{"formula": "ordered W0.5Mo0.5O3", "sg": "P21/m, #11", "case": "-0.5% biaxial strain in the (001) plane", "xc": "SevenNet-0 (machine-learned potential)", "volume [Å³ per atom]": 14}
{"formula": "SnSi2Ge3", "sg": "P3m1", "xc": "GFN1-xTB (tight binding)", "volume [Å³ per atom]": 25}
{"formula": "fcc Ru", "expt.": "Ru (P63/mmc): Debye temperature = 600 K (0 K); Ru (hcp, P63/mmc): Poisson's ratio = 0.25 (298 K, annealed), longitudinal speed of sound = 6530 m/s (293 K), transverse speed of sound = 3740 m/s", "xc": "PBE", "elastic constant C44 [GPa]": 240.8, "Poisson's ratio (Hill average)": 0.252, "longitudinal speed of sound in a polycrystal [km/s]": 6.740, "transverse speed of sound in a polycrystal [km/s]": 3.879, "elastic Debye temperature [K]": 534.3}
{"formula": "ordered Hg0.5Zn0.5I2", "case": "2D sheet", "xc": "LDA", "mean in-plane Young's modulus of the sheet [N/m]": 26.22}
{"formula": "NbCu2", "sg": "P6422", "case": "at 4.5 GPa", "xc": "PBE", "density of states within about 0.2 eV of the Fermi level [states/eV per atom]": 0.647}
{"formula": "YSc2P3", "sg": "P4/mmm, #123", "xc": "PBEsol", "density of states within about 0.4 eV of the Fermi level [states/eV per atom]": 0.131}
{"formula": "Li2NbBiO6", "sg": "R3", "case": "+2.4% biaxial strain in the (0001) plane", "xc": "PBEsol", "lattice constant a [Å]": 5.468, "lattice constant c [Å]": 28.84, "density [g/cm³]": 5.492, "mean distance to the nearest neighbour [Å]": 1.980, "shortest distance from Nb to its first shell of neighbours [Å]": 1.851, "longest distance from Nb to its first shell of neighbours [Å]": 1.882}
{"formula": "TiS", "sg": "P63/mmc", "xc": "SevenNet-0 (machine-learned potential)", "remark": "without LO-TO splitting", "top optical phonon [cm⁻¹]": 391}
{"formula": "WTe2", "sg": "Pa-3", "xc": "rVV10", "density of states within about 0.4 eV of the Fermi level [states/eV per atom]": 1.348, "energy relative to the trigonal prismatic (2H) structure [meV/atom]": 443.0}
{"formula": "MgCuO2", "sg": "P3m1", "xc": "CHGNet 0.3.0 (machine-learned potential)", "volume [Å³ per atom]": 12}
{"formula": "ordered Sn0.75Ge0.25S0.25Se1.75", "case": "2D sheet", "xc": "PBE+D3(BJ)", "remark": "doubtful", "mean electron mass [electron masses]": 0.34}
{"formula": "Ni3Sn2", "sg": "Pnma, #62", "case": "+2% biaxial strain in the (001) plane, other dimensions held", "xc": "PBEsol", "mean distance to the nearest neighbour [Å]": 2.539, "shortest distance from Ni to its first shell of neighbours [Å]": 2.498, "longest distance from Ni to its first shell of neighbours [Å]": 2.886}